Simulation summary

aluminium nitride (AlN), C_N-H_i complex, charge +1, Cs symmetry, local vibrational mode: the 2nd highest of 2, a bend or wag of H across its bond to C
functional: r2SCAN
remark: may lie within the host's longitudinal optical band
fractional contribution of the defect's hydrogen atom to the kinetic energy of the mode: 0.72
mode kinetic energy fraction on Al at 2.02 Å from the defect C atom (higher value of 2 such neighbors): 0.06
kinetic energy distribution (KED) fraction for the more weakly contributing of 2 Al atoms located 2.02 Å from the defect C: 0.06
angle of the mode eigenvector to the crystallographic c axis at the defect's hydrogen atom: 90 deg

rhombohedral perovskite lanthanum aluminium oxide, Ca_La-H_i complex, charge 0, C1 symmetry, local vibrational mode: the highest of 3, mainly a stretch of O-H
functional: r2SCAN
fractional contribution of the defect's hydrogen atom to the kinetic energy of the mode: 0.94
fraction of the mode's kinetic energy on one O atom 0.99 Å from the defect H atom: 0.06
angle of the mode eigenvector to the crystallographic c axis at the defect's hydrogen atom: 42 deg

θ-aluminum(III) oxide (C2/m), Hf_Al-H_i complex, charge -2, Cs symmetry, local vibrational mode: the highest of 3
functional: r2SCAN
fractional contribution of the defect's hydrogen atom to the kinetic energy of the mode: 0.97

gallium mononitride (GaN), Mn_Ga-S_N complex, charge +1, Cs symmetry, local vibrational mode: the highest of 3, in a phonon gap
functional: r2SCAN
fractional contribution of the defect's sulfur atom to the kinetic energy of the mode: 0.75
higher of the kinetic energy distribution (KED) fractions for the 2 gallium atoms 2.24 Å from the defect's sulfur: 0.11
lesser of the fractional contributions to the mode kinetic energy from the 2 Ga neighbours 2.24 Å away from the S of the defect: 0.10
angle of the mode eigenvector to the crystallographic c axis at the defect's sulfur atom: 90 deg

cubic boron monoarsenide (F-43m), C_As-V_B complex, charge -1, C3v symmetry, local vibrational mode: the 5th highest of 5, 2-fold degenerate, in a phonon gap
functional: r2SCAN
remark: the ground state's spin is unsure; another spin is lower in r2SCAN
fractional contribution of the defect's carbon atom to the kinetic energy of the mode: 0.32
largest single-atom fractional contribution to the mode kinetic energy among the 3 B neighbors 1.63 Å away from the C of the defect: 0.18
2nd highest kinetic energy distribution (KED) fraction among the 3 boron atoms 1.63 Å from the defect's carbon: 0.17
squared amplitude of the normalised mass-weighted eigenvector on a B atom 1.63 Å from the defect C, 3rd largest of 3 such values: 0.16

indium monophosphide (InP), O_P-H_i complex, charge +2, Cs symmetry, local vibrational mode: the 5th highest of 5, in a phonon gap
functional: r2SCAN
remark: the structure may be metastable in r2SCAN
fractional contribution of the defect's oxygen atom to the kinetic energy of the mode: 0.59
fractional contribution of the defect's hydrogen atom to the kinetic energy of the mode: 0.07
mode kinetic energy fraction on In at 2.29 Å from the defect O atom (higher value of 2 such neighbors): 0.05
kinetic energy distribution (KED) fraction for the more weakly contributing of 2 In atoms located 2.29 Å from the defect O: 0.05
angle between ⟨111⟩ and the displacement of the defect O atom: 5 deg

hexagonal La2O3 (P-3m1), Zr on La's site next to interstitial H, charge 0, C1 but nearly Cs symmetry, local vibrational mode: the 5th highest of 5, mostly of atoms other than the defect's H
functional: r2SCAN
remark: the structure may be metastable in r2SCAN; may lie within the host's longitudinal optical band
fraction of the mode's kinetic energy on one O atom 2.58 Å from the defect H atom: 0.10
largest single-atom fractional contribution to the kinetic energy of the mode among 3 nearby oxygen atoms: 0.09
fraction of the mode's kinetic energy on one O atom 2.55 Å from the defect H atom: 0.09
fraction of the mode's kinetic energy on one O atom 2.57 Å from the defect H atom: 0.09
fraction of the mode's kinetic energy on one O atom 2.54 Å from the defect H atom: 0.07
fraction of the mode's kinetic energy on one O atom 2.63 Å from the defect H atom: 0.06

gallium monoarsenide (GaAs), N_As-Zn_Ga complex, charge -1, C3v symmetry, local vibrational mode: the 2nd highest of 2
functional: r2SCAN
fractional contribution of the defect's nitrogen atom to the kinetic energy of the mode: 0.94
angle between ⟨111⟩ and the displacement of the defect N atom: 0 deg

2H-tungsten(IV) sulfide, Mo_W-H_i complex, 2H polytype, at the measured lattice, charge +1, Cs symmetry, local vibrational mode: the 2nd highest of 5
functional: r2SCAN
fractional contribution of the defect's hydrogen atom to the kinetic energy of the mode: 1
angle of the mode eigenvector to the crystallographic c axis at the defect's hydrogen atom: 90 deg

germanium (Ge), C_Ge-Ga_Ge complex, at the measured lattice, charge -1, C3v symmetry, local vibrational mode: the highest of 2, 2-fold degenerate
functional: r2SCAN
fractional contribution of the defect's carbon atom to the kinetic energy of the mode: 0.94

gallium monophosphide (GaP), N_P-Si_Ga complex, charge 0, C3v symmetry, local vibrational mode: the highest of 2, shared by the defect's N and Si
functional: r2SCAN
fractional contribution of the defect's nitrogen atom to the kinetic energy of the mode: 0.65
fractional contribution of the defect's silicon atom to the kinetic energy of the mode: 0.33
angle between ⟨111⟩ and the displacement of the defect N atom: 0 deg

wurtzite ZnO (P63mc), Na on Zn's site next to interstitial Li, charge 0, Cs symmetry, local vibrational mode: the 2nd highest of 2
functional: r2SCAN
remark: the structure may be metastable in r2SCAN; may lie within the host's longitudinal optical band
mode kinetic energy fraction on O at 1.86 Å from the defect Li atom (higher value of 2 such neighbors): 0.25
kinetic energy distribution (KED) fraction for the more weakly contributing of 2 O atoms located 1.86 Å from the defect Li: 0.25
fractional contribution of the defect's lithium atom to the kinetic energy of the mode: 0.16

ordered Hf0.5Zr0.5O2 (Pc), Si_Hf-W_Hf complex, polar orthorhombic phase, Hf and Zr in alternate (001) planes, charge +2, C1 symmetry, local vibrational mode: the 2nd highest of 3 found about its light atoms, mainly a stretch of O-Si
functional: r2SCAN
fraction of the mode's kinetic energy on one O atom 1.65 Å from the defect Si atom: 0.53
fractional contribution of the defect's silicon atom to the kinetic energy of the mode: 0.19
fraction of the mode's kinetic energy on one O atom 1.67 Å from the defect Si atom: 0.17
fraction of the mode's kinetic energy on one O atom 1.69 Å from the defect Si atom: 0.02

4H-carborundum (P63mc), Mg_Si-C_i complex, 4H polytype, charge +1, Cs symmetry, local vibrational mode: the 5th highest of 8, mostly of atoms other than the defect's C and Mg, in a phonon gap
functional: r2SCAN
fractional contribution to the mode's kinetic energy from one C neighbor 1.68 Å from the defect C (top contributor of 2 such neighbors): 0.27
fractional contribution to the mode kinetic energy from the lesser contributor of 2 carbon atoms 1.68 Å from the defect's carbon: 0.24
fraction of the mode's kinetic energy on one C atom 1.52 Å from the defect C atom: 0.17
kinetic energy fraction of the mode localized on a C neighbor at 2.11 Å from the defect Mg: 0.07
fractional contribution of the defect's carbon atom to the kinetic energy of the mode: 0.02

HfSiO4 (I41/amd), F on O's site next to La on Hf's site, charge 0, Cs symmetry, local vibrational mode: the only one, mainly a stretch of Si-F, in a phonon gap
functional: r2SCAN
fractional contribution of the defect's fluorine atom to the kinetic energy of the mode: 0.63
kinetic energy fraction of the mode localized on a Si neighbor at 1.64 Å from the defect F: 0.31
angle of the mode eigenvector to the crystallographic c axis at the defect's fluorine atom: 61 deg

bixbyite diindium trioxide (Ia-3), N_O-Sn_In complex, charge +1, C1 symmetry, local vibrational mode: the only one
functional: r2SCAN
remark: may lie within the host's longitudinal optical band
fractional contribution of the defect's nitrogen atom to the kinetic energy of the mode: 0.59
kinetic energy distribution (KED) fraction for one oxygen atom in the vicinity of the defect: 0.17
angle between ⟨110⟩ and the displacement of the defect N atom: 15 deg

zinc monoselenide (ZnSe), N_Se-V_Zn complex, charge -2, C3v symmetry, local vibrational mode: the 2nd highest of 2
functional: r2SCAN
fractional contribution of the defect's nitrogen atom to the kinetic energy of the mode: 0.84
largest single-atom fractional contribution to the mode kinetic energy among the 3 Zn neighbors 1.96 Å away from the N of the defect: 0.04
2nd highest kinetic energy distribution (KED) fraction among the 3 zinc atoms 1.96 Å from the defect's nitrogen: 0.04
squared amplitude of the normalised mass-weighted eigenvector on a Zn atom 1.96 Å from the defect N, 3rd largest of 3 such values: 0.04
angle between ⟨111⟩ and the displacement of the defect N atom: 0 deg

CuAu-I ordered InGaAs2 (P-4m2), Be on Ga's site next to S on As's site, In and Ga in alternate (001) planes (the real alloy is mostly random), charge 0, Cs symmetry, local vibrational mode: the 2nd highest of 3
functional: r2SCAN
fractional contribution of the defect's beryllium atom to the kinetic energy of the mode: 0.93
fraction of the mode's kinetic energy on one As atom 2.33 Å from the defect Be atom: 0.03
angle of the mode eigenvector to the crystallographic c axis at the defect's beryllium atom: 32 deg

monoclinic zirconium(IV) oxide, Al_Zr-Si_Zr complex, charge -1, C1 symmetry, local vibrational mode: the 3rd highest of 3
functional: r2SCAN
remark: may lie within the host's longitudinal optical band
fraction of the mode's kinetic energy on one O atom 1.65 Å from the defect Si atom: 0.32
mode kinetic energy fraction on O at 1.66 Å from the defect Si atom (higher value of 2 such neighbors): 0.27
fractional contribution of the defect's silicon atom to the kinetic energy of the mode: 0.18
kinetic energy distribution (KED) fraction for the more weakly contributing of 2 O atoms located 1.66 Å from the defect Si: 0.15

2H-moly disulfide, F_S-N_S complex, 2H polytype, at the measured lattice, charge -1, Cs symmetry, local vibrational mode: the 3rd highest of 5
functional: r2SCAN
fractional contribution of the defect's nitrogen atom to the kinetic energy of the mode: 0.81
fractional contribution of the defect's fluorine atom to the kinetic energy of the mode: 0.09
kinetic energy fraction of the mode localized on a Mo neighbor at 1.96 Å from the defect N: 0.05
kinetic energy fraction of the mode localized on a Mo neighbor at 1.99 Å from the defect N: 0.02
angle of the mode eigenvector to the crystallographic c axis at the defect's nitrogen atom: 19 deg